Calculated properties

Pb2NiN2 (space group I4/mmm) by PBEsol → DOS within ~0.2 eV of E_F 0.756 states/eV per atom
LiIn (space group R-3m) by LAK → DOS within ~0.2 eV of E_F 0.417 states/eV per atom, mean Fermi speed 9.745 10⁵ m/s
TiAgAl2 (space group P3m1), on the lattice of TiNiAl2 by PW91 → DOS within ~0.2 eV of E_F 0.866 states/eV per atom
ZnMg (space group P4/mmm) by PBEsol → DOS within ~0.2 eV of E_F 0.319 states/eV per atom, Hill-averaged shear modulus G_H 17.21 GPa, Hill-averaged Young's modulus 46.83 GPa, elastic tensor component C11 65.39 GPa, elastic tensor component C12 49.46 GPa, elastic tensor component C13 54.38 GPa
GeC3Si6 (space group Cm), +2% biaxial strain in the (001) plane by GFN1-xTB (tight binding) → DOS within ~0.2 eV of E_F 0.044 states/eV per atom, E(ε) − E(0) 8.691 meV/atom, mean in-plane stress (negative in compression) 4.451 GPa
Ta2Nb3C5 (space group P-6m2) by PBEsol → DOS within ~0.2 eV of E_F 0.789 states/eV per atom
Zr3CN2 (space group I4/mmm) by WC → DOS within ~0.2 eV of E_F 0.270 states/eV per atom
K4ZnCSe (space group R3m) by PBE (remark: doubtful) → DOS within ~0.2 eV of E_F 0.082 states/eV per atom
LiPdIn2 (space group Fm-3m) by LDA → DOS within ~0.2 eV of E_F 0.251 states/eV per atom, mean Fermi speed 10.66 10⁵ m/s
CoSc2SnO6 (space group P-6m2) by PBE → DOS within ~0.2 eV of E_F 0.210 states/eV per atom, spin polarization near the Fermi level -69.83 %, max. atomic spin moment m_s 2.749 μB
Ni2NH (space group P-4m2) by PBEsol (remark: doubtful) → DOS within ~0.2 eV of E_F 0.239 states/eV per atom
Rh4Ti3Al (space group Im-3m) by PBEsol → DOS within ~0.2 eV of E_F 1.192 states/eV per atom
Sn2Pb3Si3 (space group Pm) by SCAN → DOS within ~0.2 eV of E_F 0.389 states/eV per atom
TaMo5 (space group Cmmm) by LDA (remark: doubtful: the average over energy may be far from the value at the Fermi level itself, and can even change the other way) → DOS within ~0.2 eV of E_F 0.539 states/eV per atom
HfWN2 (space group P-6m2) by r2SCAN+rVV10 → DOS within ~0.2 eV of E_F 0.146 states/eV per atom
TiAg3 (space group Pm-3m) by r2SCAN → DOS within ~0.2 eV of E_F 0.952 states/eV per atom, mean Fermi speed 3.424 10⁵ m/s, spin polarization near the Fermi level 48.13 %, max. atomic spin moment m_s 1.282 μB
PdNiGe2 (space group Pmn21), +2% uniaxial strain along [001] by PBEsol → DOS within ~0.2 eV of E_F 0.326 states/eV per atom, E(ε) − E(0) 1.941 meV/atom, uniaxial stress (tension positive) 2.053 GPa
ZrSiCSn (space group Pmn21), on the lattice of GeSiCSn by PBEsol → DOS within ~0.2 eV of E_F 0.453 states/eV per atom
TiN, +1.5% uniaxial strain along [110], other dimensions held by r2SCAN → DOS within ~0.2 eV of E_F 0.404 states/eV per atom, mean Fermi speed 7.337 10⁵ m/s
Cr2N (space group P-31m), on the lattice of Ta2N by PBEsol → DOS within ~0.2 eV of E_F 1.377 states/eV per atom, spin polarization near the Fermi level 25.47 %, max. atomic spin moment m_s 0.634 μB
CoPdCu (space group P-3m1) by WC → DOS within ~0.2 eV of E_F 0.926 states/eV per atom, spin polarization near the Fermi level -62.85 %, max. atomic spin moment m_s 1.738 μB
La3In (space group P63/mmc) by PBEsol → DOS within ~0.2 eV of E_F 1.314 states/eV per atom
Fe2RhCo (space group Fm-3m) by PBEsol → DOS within ~0.2 eV of E_F 0.920 states/eV per atom, mean Fermi speed 2.910 10⁵ m/s, spin polarization near the Fermi level -70.35 %, max. atomic spin moment m_s 2.921 μB
MnFe3 (space group P-6m2) by r2SCAN → DOS within ~0.2 eV of E_F 1.167 states/eV per atom, energy per atom referenced to the C2/m structure -84.58 meV/atom
PbSnSe3, free-standing 2D crystal, +2.4% uniaxial strain in its plane, at right angles to a shortest lattice vector by PBE → DOS within ~0.2 eV of E_F 0.338 states/eV per atom
wilkmanite (Ni3Se4) (space group C2/m) by PBE → DOS within ~0.2 eV of E_F 0.543 states/eV per atom
ScGa2AlO6 (space group P4/mmm), at 6 GPa by PBE → DOS within ~0.2 eV of E_F 0.588 states/eV per atom
Pt5Rh3 (space group I4/mmm), -0.5% biaxial strain in the (001) plane by PBEsol → DOS within ~0.2 eV of E_F 1.738 states/eV per atom, E(ε) − E(0) 0.868 meV/atom, mean in-plane stress (negative in compression) -1.891 GPa
Cd5ZnP2BiAs (space group Amm2), +1.5% biaxial strain in the (001) plane by PBEsol → DOS within ~0.2 eV of E_F 0.114 states/eV per atom, E(ε) − E(0) 1.871 meV/atom, mean in-plane stress (negative in compression) 0.892 GPa
DyLaNi2C4 (space group Amm2), +2.4% biaxial strain in the (001) plane by PBEsol → DOS within ~0.2 eV of E_F 0.979 states/eV per atom, spin polarization near the Fermi level -70.12 %, max. atomic spin moment m_s 4.690 μB, E(ε) − E(0) 11.43 meV/atom, mean in-plane stress (negative in compression) 5.851 GPa
Ag3Pt (space group Pm-3m), on the lattice of Ag3In by revPBE (remark: doubtful) → DOS within ~0.2 eV of E_F 0.292 states/eV per atom
ReSSe (space group P6_3mc) by optB88-vdW → DOS within ~0.2 eV of E_F 0.930 states/eV per atom